Relaxed structures from a DFT study of O on As's site at the As core of the 90° Shockley partial in BAs (F-43m)

They can include metastable forms and reference structures, such as a clean host or a free molecule. Learned potentials proposed many of the starting structures, and made any amorphous part.

The defect in the dipole's cell (As287B288O, charge -3), relaxed in r2SCAN:
576
Lattice="16.5858 -16.6472 0.0114 18.557 16.6472 -0.0169 0 0 13.5337" pbc="T T T"
As 17.331 -14.206 0.024
B 19.242 -13.493 0.024
As 13.279 -11.457 0.019
As 19.155 -11.42 0.018
B 15.233 -10.744 0.02
B 21.071 -10.695 0.012
As 9.278 -8.696 0.019
As 15.202 -8.661 0.017
As 21.044 -8.64 0.01
B 11.252 -7.973 0.005
B 17.16 -7.965 0.017
As 17.182 -5.888 0.018
As 22.991 -5.9 0.003
B 7.257 -5.176 0.011
B 13.262 -5.178 0.013
B 19.146 -5.195 0.016
B 24.933 -5.242 0.011
As 24.967 -3.194 0.016
As 7.191 -3.082 0.004
As 13.342 -3.09 0.016
As 19.232 -3.122 0.023
B 26.908 -2.584 0.033
B 3.216 -2.431 0.023
B 15.356 -2.415 0.019
B 21.2 -2.435 0.017
As 21.4 -0.365 0.025
As 15.575 -0.34 0.035
B 17.562 0.348 0.027
B 23.392 0.284 0
B 0.996 0.353 0.031
As 17.793 2.422 0.021
As 23.715 2.352 0.014
As 29.972 2.353 0.014
As 6.493 2.493 0.007
As 12.062 2.558 0.026
B 25.79 2.994 0.025
B 19.784 3.112 0.025
B 31.921 3.11 0.01
B 13.998 3.182 0.012
As 25.837 5.111 0.01
As 14.075 5.233 0.003
As 19.889 5.188 0.016
B 27.832 5.824 0.006
B 16.019 5.908 0.006
B 21.874 5.868 0.019
As 16.051 7.969 -0.002
As 21.906 7.953 0.01
B 23.877 8.643 0.01
B 17.994 8.662 0.001
As 17.975 10.734 -0.005
As 23.86 10.742 0.003
B 19.914 11.431 -0.001
As 19.838 13.508 -0.003
As 2.994 -0.338 0.065
B 6.745 0.396 0.078
As 27.102 -0.579 0.275
B 11.601 0.573 0.302
B 9.95 0.569 0.995
As 9.326 2.547 1.527
As 10.303 -3.009 1.593
B 7.363 5.978 1.642
As 14.407 -14.221 1.708
B 16.333 -13.503 1.713
As 16.237 -11.431 1.71
As 22.042 -11.39 1.694
B 12.251 -10.794 1.71
B 18.173 -10.728 1.708
As 12.234 -8.681 1.702
As 18.14 -8.656 1.706
As 23.932 -8.637 1.677
B 8.29 -7.975 1.712
B 14.209 -7.973 1.71
B 20.081 -7.953 1.704
B 25.872 -7.986 1.689
As 25.872 -5.956 1.695
As 14.23 -5.877 1.711
As 20.102 -5.888 1.706
As 8.29 -5.847 1.699
B 27.811 -5.333 1.696
B 16.213 -5.193 1.712
B 22.051 -5.203 1.7
B 10.279 -5.129 1.653
As 27.817 -3.325 1.702
As 4.246 -3.107 1.717
As 16.297 -3.112 1.719
As 22.124 -3.137 1.71
B 29.7 -2.565 1.688
B 24.078 -2.474 1.715
B 6.201 -2.367 1.73
B 12.385 -2.354 1.688
B 18.287 -2.425 1.717
As 29.42 -0.537 1.665
As 24.216 -0.396 1.745
As 18.478 -0.35 1.728
B 20.473 0.334 1.726
B 33.233 0.341 1.676
B 14.692 0.366 1.735
As 26.723 2.297 1.744
As 14.898 2.443 1.707
As 20.738 2.405 1.719
As 3.643 2.457 1.708
B 28.862 2.956 1.705
B 16.862 3.126 1.711
B 22.773 3.073 1.726
B 5.518 3.2 1.689
B 11.176 3.314 1.684
As 28.824 5.097 1.7
As 16.964 5.199 1.701
As 22.853 5.158 1.714
As 11.202 5.32 1.687
B 24.857 5.82 1.719
B 13.14 5.948 1.686
B 18.928 5.89 1.705
As 24.877 7.94 1.704
As 13.155 7.987 1.678
As 18.965 7.966 1.696
B 15.089 8.666 1.685
B 20.926 8.658 1.7
As 15.068 10.721 1.677
As 20.91 10.742 1.694
B 16.992 11.424 1.682
B 22.866 11.449 1.697
As 16.917 13.492 1.674
B 18.83 14.2 1.683
As 18.617 16.292 1.687
As 12.727 -0.281 1.773
B 26.16 0.281 1.818
B 3.969 0.376 1.769
As 6.036 -0.266 1.869
As 9.845 -0.236 3.031
B 8.348 3.284 3.249
B 9.404 -2.3 3.294
B 30.364 0.288 3.331
As 8.33 5.307 3.312
As 17.334 -14.205 3.405
B 19.243 -13.489 3.408
As 13.284 -11.457 3.399
As 19.154 -11.421 3.4
B 15.236 -10.744 3.4
B 21.073 -10.711 3.393
As 9.279 -8.697 3.401
As 15.204 -8.663 3.399
As 21.043 -8.653 3.392
B 11.247 -7.962 3.39
B 17.162 -7.966 3.398
B 22.974 -7.961 3.377
As 17.184 -5.89 3.4
As 22.984 -5.916 3.389
As 11.256 -5.841 3.373
B 24.924 -5.268 3.386
B 13.25 -5.162 3.403
B 19.146 -5.195 3.399
B 7.309 -5.117 3.401
As 24.954 -3.229 3.402
As 30.649 -3.205 3.384
As 13.308 -3.065 3.413
As 19.234 -3.123 3.404
As 7.297 -2.977 3.394
B 26.885 -2.611 3.386
B 3.2 -2.435 3.399
B 15.337 -2.408 3.413
B 21.2 -2.436 3.407
As 27.017 -0.602 3.395
As 21.393 -0.364 3.429
As 32.338 -0.373 3.367
As 2.973 -0.341 3.414
B 0.997 0.354 3.39
B 11.787 0.399 3.447
B 17.552 0.351 3.433
As 23.722 2.347 3.443
As 17.794 2.424 3.408
As 29.983 2.357 3.377
As 12.024 2.487 3.373
As 6.469 2.561 3.396
B 13.973 3.147 3.392
B 19.787 3.113 3.408
B 31.93 3.112 3.378
As 25.843 5.105 3.431
As 14.061 5.215 3.382
As 19.893 5.191 3.399
B 27.837 5.823 3.398
B 16.011 5.895 3.388
B 21.88 5.873 3.403
B 10.25 5.979 3.372
As 10.252 8.003 3.377
As 16.045 7.96 3.379
As 21.914 7.964 3.393
B 12.199 8.641 3.378
B 17.989 8.656 3.385
B 23.893 8.658 3.396
As 12.194 10.668 3.375
As 17.971 10.728 3.377
As 23.888 10.774 3.387
B 14.109 11.388 3.378
B 19.909 11.427 3.382
As 19.831 13.503 3.376
B 15.951 14.184 3.37
As 15.547 -0.332 3.454
B 23.375 0.281 3.473
B 25.812 2.989 3.463
B 6.926 0.565 3.696
B 8.569 0.561 4.404
As 9.188 2.528 4.928
As 10.29 -3.01 5.045
As 29.546 -0.407 5.047
B 7.371 5.964 5.029
As 14.401 -14.224 5.093
B 16.33 -13.508 5.098
As 16.235 -11.434 5.094
As 22.038 -11.383 5.092
B 12.277 -10.762 5.09
B 18.17 -10.732 5.093
As 12.25 -8.666 5.082
As 18.136 -8.661 5.091
As 23.938 -8.642 5.062
B 8.288 -7.982 5.095
B 14.218 -7.964 5.089
B 20.075 -7.963 5.085
B 25.874 -7.974 5.076
As 8.289 -5.856 5.089
As 14.237 -5.876 5.088
As 20.093 -5.9 5.089
As 25.875 -5.943 5.08
B 27.819 -5.31 5.072
B 16.217 -5.194 5.091
B 22.035 -5.22 5.083
B 10.273 -5.132 5.07
As 27.814 -3.286 5.061
As 22.109 -3.165 5.095
As 4.225 -3.125 5.085
As 16.304 -3.116 5.095
B 24.045 -2.511 5.096
B 29.679 -2.507 5.061
B 6.159 -2.371 5.084
B 18.29 -2.424 5.095
B 12.335 -2.349 5.126
As 24.349 -0.491 5.135
As 18.495 -0.35 5.111
B 20.475 0.339 5.115
B 27.556 0.265 5.125
B 33.266 0.341 5.066
B 3.846 0.371 5.122
As 26.983 2.294 5.121
As 14.881 2.443 5.096
As 20.733 2.409 5.105
As 3.638 2.462 5.09
B 16.855 3.123 5.094
B 22.758 3.08 5.114
B 28.951 3.057 5.089
B 5.521 3.218 5.092
B 11.126 3.184 5.06
As 28.876 5.148 5.084
As 11.174 5.245 5.06
As 16.96 5.198 5.085
As 22.849 5.162 5.101
B 24.853 5.819 5.112
B 13.121 5.905 5.074
B 18.926 5.887 5.088
As 24.875 7.938 5.094
As 13.148 7.953 5.07
As 18.963 7.963 5.08
B 15.087 8.642 5.071
B 20.923 8.654 5.083
As 15.076 10.697 5.063
As 20.905 10.736 5.075
B 16.997 11.418 5.069
B 22.858 11.438 5.076
As 16.932 13.491 5.062
B 18.846 14.2 5.071
As 18.655 16.295 5.076
As 5.799 -0.286 5.174
As 12.493 -0.257 5.248
B 14.572 0.373 5.156
As 8.675 -0.265 6.408
As 30.651 -3.214 6.741
B 26.907 -2.627 6.748
B 9.134 -2.33 6.668
B 30.419 0.291 6.734
B 8.345 3.264 6.662
As 8.322 5.293 6.716
B 10.248 5.96 6.749
B 14.109 11.382 6.745
B 15.952 14.181 6.748
As 17.332 -14.206 6.794
B 19.242 -13.494 6.793
As 13.285 -11.452 6.785
As 19.154 -11.422 6.786
B 15.237 -10.742 6.787
B 21.07 -10.698 6.78
As 9.278 -8.702 6.786
As 15.203 -8.659 6.784
As 21.041 -8.645 6.777
B 11.251 -7.976 6.772
B 17.16 -7.965 6.784
B 22.975 -7.958 6.759
As 11.269 -5.865 6.755
As 17.18 -5.888 6.785
As 22.985 -5.913 6.769
B 24.929 -5.264 6.777
B 7.257 -5.176 6.779
B 13.261 -5.179 6.78
B 19.142 -5.198 6.783
As 24.956 -3.227 6.781
As 7.191 -3.082 6.772
As 13.341 -3.09 6.782
As 19.224 -3.124 6.787
B 3.218 -2.431 6.793
B 15.355 -2.415 6.786
B 21.186 -2.441 6.783
As 21.397 -0.369 6.804
As 32.361 -0.375 6.755
As 2.998 -0.338 6.84
As 15.573 -0.339 6.801
B 17.559 0.349 6.794
B 23.392 0.266 6.795
B 1.004 0.353 6.811
B 6.743 0.396 6.846
As 23.732 2.325 6.788
As 17.792 2.422 6.788
As 29.996 2.357 6.782
As 6.492 2.492 6.775
As 12.061 2.558 6.793
B 25.838 2.893 6.825
B 19.783 3.112 6.793
B 31.935 3.118 6.777
B 13.997 3.182 6.78
As 25.856 5.059 6.795
As 14.074 5.233 6.773
As 19.888 5.188 6.784
B 27.836 5.814 6.776
B 16.019 5.907 6.775
B 21.874 5.867 6.788
As 10.25 7.993 6.753
As 16.051 7.967 6.768
As 21.905 7.953 6.778
B 12.194 8.643 6.759
B 23.877 8.642 6.78
B 17.994 8.661 6.77
As 12.188 10.679 6.757
As 17.977 10.732 6.764
As 23.86 10.742 6.771
B 19.916 11.431 6.768
As 19.841 13.508 6.768
As 27.044 -0.626 6.89
B 11.601 0.573 7.069
B 9.949 0.568 7.763
As 29.417 -0.536 8.293
As 9.326 2.547 8.295
As 23.933 -8.635 8.445
B 10.279 -5.131 8.419
As 10.303 -3.01 8.36
B 29.703 -2.558 8.42
B 7.363 5.98 8.41
As 16.919 13.49 8.447
As 14.406 -14.222 8.48
B 16.332 -13.504 8.483
As 16.236 -11.432 8.478
As 22.042 -11.389 8.462
B 12.251 -10.797 8.476
B 18.172 -10.73 8.477
As 12.234 -8.684 8.469
As 18.138 -8.658 8.474
B 8.289 -7.978 8.477
B 14.209 -7.974 8.477
B 20.078 -7.957 8.471
B 25.874 -7.983 8.459
As 25.874 -5.952 8.464
As 14.229 -5.878 8.478
As 20.096 -5.894 8.473
As 8.29 -5.849 8.465
B 27.808 -5.313 8.466
B 16.211 -5.194 8.479
B 22.041 -5.212 8.464
As 27.81 -3.294 8.451
As 22.101 -3.152 8.469
As 4.246 -3.106 8.486
As 16.295 -3.113 8.486
B 24.037 -2.5 8.469
B 6.201 -2.366 8.499
B 12.385 -2.354 8.455
B 18.284 -2.426 8.484
As 18.472 -0.351 8.496
As 24.237 -0.445 8.521
As 12.726 -0.282 8.54
B 20.463 0.333 8.495
B 33.229 0.339 8.462
B 3.971 0.377 8.542
B 14.691 0.365 8.502
As 14.897 2.442 8.475
As 20.737 2.403 8.484
As 3.643 2.457 8.478
B 28.866 2.95 8.477
B 16.86 3.126 8.478
B 22.777 3.066 8.487
B 5.519 3.201 8.458
B 11.176 3.314 8.453
As 28.825 5.09 8.464
As 16.963 5.199 8.469
As 22.855 5.152 8.477
As 11.202 5.319 8.457
B 24.862 5.802 8.482
B 13.14 5.945 8.461
B 18.926 5.89 8.472
As 24.879 7.931 8.468
As 13.157 7.983 8.458
As 18.965 7.966 8.465
B 15.089 8.664 8.458
B 20.925 8.659 8.467
As 15.07 10.72 8.451
As 20.91 10.743 8.463
B 16.994 11.423 8.454
B 22.866 11.451 8.464
B 18.831 14.199 8.457
As 18.617 16.291 8.471
As 6.037 -0.265 8.639
As 26.779 2.142 8.574
B 26.289 -0.082 8.726
O 26.827 -0.89 9.764
As 9.845 -0.236 9.798
B 26.823 -2.32 10.007
B 8.349 3.286 10.017
B 22.979 -7.949 10.143
As 11.255 -5.842 10.139
B 24.937 -5.235 10.149
As 24.954 -3.185 10.15
As 30.625 -3.191 10.144
B 9.404 -2.3 10.061
As 32.261 -0.381 10.123
B 30.221 0.285 10.064
As 29.965 2.361 10.142
As 12.024 2.486 10.141
B 31.921 3.105 10.149
As 8.331 5.31 10.079
B 10.25 5.982 10.141
As 10.25 8.008 10.147
As 16.045 7.96 10.15
As 12.179 10.696 10.147
As 17.971 10.729 10.147
B 14.097 11.4 10.143
As 19.829 13.502 10.147
B 15.931 14.185 10.134
As 17.333 -14.204 10.175
B 19.243 -13.488 10.177
As 13.278 -11.462 10.167
As 19.155 -11.419 10.168
B 15.232 -10.748 10.168
B 21.075 -10.707 10.16
As 9.277 -8.7 10.166
As 15.202 -8.665 10.167
As 21.046 -8.646 10.159
B 11.246 -7.964 10.156
B 17.16 -7.968 10.166
As 17.183 -5.891 10.167
As 22.992 -5.899 10.153
B 13.25 -5.164 10.17
B 19.144 -5.196 10.166
B 7.309 -5.117 10.166
As 13.308 -3.066 10.181
As 19.232 -3.124 10.172
As 7.298 -2.978 10.161
B 3.198 -2.435 10.169
B 15.337 -2.408 10.181
B 21.197 -2.438 10.171
As 21.393 -0.367 10.187
As 2.972 -0.341 10.186
As 15.545 -0.333 10.222
B 23.379 0.273 10.225
B 0.993 0.354 10.166
B 11.787 0.398 10.214
B 17.547 0.35 10.2
As 23.719 2.338 10.198
As 17.792 2.423 10.173
As 6.471 2.562 10.163
B 25.811 2.954 10.212
B 13.974 3.145 10.161
B 19.785 3.114 10.172
As 25.846 5.086 10.189
As 14.062 5.212 10.152
As 19.892 5.191 10.163
B 27.834 5.818 10.159
B 16.011 5.895 10.157
B 21.879 5.873 10.164
As 21.914 7.964 10.157
B 12.192 8.658 10.15
B 17.989 8.657 10.154
B 23.892 8.66 10.156
As 23.888 10.775 10.151
B 19.909 11.427 10.151
B 6.928 0.566 10.464
B 8.571 0.562 11.172
As 9.189 2.529 11.695
As 12.246 -8.668 11.849
As 23.939 -8.633 11.829
B 25.874 -7.958 11.842
As 25.869 -5.92 11.843
B 22.043 -5.207 11.849
B 27.783 -5.222 11.813
B 10.273 -5.132 11.837
As 27.743 -3.149 11.781
As 10.291 -3.01 11.811
B 29.641 -2.492 11.824
As 29.373 -0.421 11.777
B 33.208 0.338 11.825
B 11.127 3.185 11.827
As 28.864 5.146 11.848
As 11.175 5.246 11.827
B 13.12 5.909 11.84
B 7.372 5.971 11.796
As 13.145 7.96 11.834
As 18.964 7.962 11.846
B 15.083 8.65 11.837
B 20.924 8.653 11.848
As 15.067 10.708 11.829
As 20.906 10.735 11.841
B 16.99 11.422 11.835
B 22.858 11.438 11.842
As 16.916 13.495 11.829
B 18.833 14.2 11.837
As 18.623 16.292 11.836
As 14.389 -14.226 11.86
B 16.323 -13.511 11.865
As 16.231 -11.436 11.862
As 22.04 -11.379 11.859
B 12.27 -10.767 11.858
B 18.169 -10.732 11.86
As 18.136 -8.659 11.858
B 8.288 -7.98 11.858
B 14.216 -7.967 11.856
B 20.077 -7.958 11.852
As 8.29 -5.855 11.854
As 14.236 -5.878 11.856
As 20.098 -5.894 11.855
B 16.217 -5.194 11.859
As 4.226 -3.125 11.852
As 16.306 -3.117 11.863
As 22.12 -3.149 11.86
B 24.058 -2.474 11.856
B 6.159 -2.371 11.851
B 18.293 -2.425 11.863
B 12.336 -2.349 11.893
As 18.494 -0.35 11.875
As 24.379 -0.446 11.872
As 5.801 -0.286 11.941
B 20.473 0.338 11.873
B 3.85 0.372 11.889
B 14.572 0.372 11.924
As 26.936 2.302 11.905
As 14.882 2.441 11.864
As 20.73 2.409 11.866
As 3.64 2.463 11.857
B 16.856 3.122 11.861
B 22.751 3.084 11.868
B 28.93 3.052 11.855
B 5.523 3.221 11.859
As 16.961 5.197 11.852
As 22.846 5.166 11.86
B 24.847 5.835 11.86
B 18.927 5.886 11.854
As 24.872 7.946 11.85
As 12.493 -0.258 12.015
B 27.446 0.324 12.143
As 8.677 -0.265 13.175
B 9.135 -2.33 13.434
B 8.346 3.266 13.428
B 22.978 -7.949 13.526
As 11.269 -5.863 13.521
As 30.624 -3.196 13.509
As 32.301 -0.374 13.517
B 30.317 0.275 13.509
As 8.322 5.296 13.482
B 10.248 5.964 13.513
As 10.248 7.999 13.514
B 12.186 8.664 13.511
As 12.171 10.711 13.498
B 14.096 11.398 13.509
B 15.93 14.187 13.514
